## LaCuOSe in P4/nmm, (001) surface, ending in half a plane of Cu over Se, from the bulk band edges
DFT-r2SCAN results
ionisation energy: 5.14 eV

## (0 1 0)-oriented CaLa<sub>2</sub>PtO<sub>6</sub> surface in P2<sub>1</sub>/c, monoclinic, top layer O, then O and La, from the bulk band edges
DFT-HSE06 results
ionisation energy: 5.79 eV

## Sr3SnS4 in I4/mmm, (100) surface, ending in Sr3SnS4 over Sr3SnS4, from the bulk band edges
DFT-HSE06 results
ionisation energy: 3.71 eV

## (0 1 0)-oriented Ni<sub>3</sub>(BO<sub>3</sub>)<sub>2</sub> surface in Pnnm, orthorhombic, top layer O, then half a layer of B, 2 O and 3 Ni, from the bulk band edges
DFT-HSE06 results
ionisation energy: 9.00 eV

## (0 0 1)-oriented ordered Mg<sub>0.6</sub>Hg<sub>0.4</sub>Se surface in I-4m2, tetragonal, top layer half a layer of Hg, then Se and Mg, from the bulk band edges
r2SCAN+rVV10 results
ionisation energy: 5.77 eV

## (0 0 1)-oriented SrCu<sub>4</sub>S<sub>3</sub> surface in Cmcm, orthorhombic, top layer SrS, then Cu, from the bulk band edges
DFT-r2SCAN results
ionisation energy: 3.31 eV

## AgCuPO4 in Pbca, (001) surface, ending in Cu over 2 O, from the bulk band edges
DFT-r2SCAN results
ionisation energy: 6.94 eV

## Ca3WO6 in P21/c, (001) surface, ending in O over Ca, from the bulk band edges
DFT-HSE06 results
ionisation energy: 6.07 eV

## (2 0 -1)-oriented Y<sub>4</sub>TiO<sub>4</sub>Se<sub>4</sub> surface in C2/m, monoclinic, top layer Se, then Y, from the bulk band edges
DFT-HSE06 results
ionisation energy: 6.10 eV

## (1 0 0)-oriented MnV<sub>4</sub>Se<sub>8</sub> surface in F-43m, cubic, top layer 2 Se, then 2 Se and 2 V, from the bulk band edges
DFT-HSE06 results
ionisation energy: 5.92 eV

## BaO3 in Aea2, (011) surface, ending in half a plane of O over Ba, from the bulk band edges
DFT-HSE06 results
ionisation energy: 4.57 eV

## (331) dicesium hexachloroiridate surface in Fm-3m, terminated by 2 Cl over CsCl, from the bulk band edges
r2SCAN+rVV10 results
ionisation energy: 6.17 eV

## (1 1 -1)-oriented Li<sub>2</sub>SnSe<sub>3</sub> surface in Cc, monoclinic, top layer half a layer of Se, then 2 Li, from the bulk band edges
DFT-HSE06 results
ionisation energy: 6.09 eV

## (1 -1 0)-oriented Tm<sub>2</sub>(C<sub>2</sub>O<sub>4</sub>)<sub>3</sub>·6H<sub>2</sub>O surface in P-1, triclinic, top layer 3 H, then OH<sub>2</sub> (out of O<sub>3</sub>H<sub>2</sub>), H, 2 O, 2 O (out of O<sub>3</sub>H<sub>2</sub>) and C, from the bulk band edges
r2SCAN+rVV10 results
remark: 4f levels left out
ionisation energy: 6.25 eV

## (1 0 0)-oriented Cs<sub>2</sub>MoS<sub>4</sub> surface in Pnma, orthorhombic, top layer CsS, then CsS<sub>2</sub>, from the bulk band edges
r2SCAN+rVV10 results
ionisation energy: 5.30 eV

## (0 0 1)-oriented TlTaS<sub>3</sub> surface in Pnma, orthorhombic, top layer S, then Tl, from the bulk band edges
DFT-HSE06 results
ionisation energy: 5.79 eV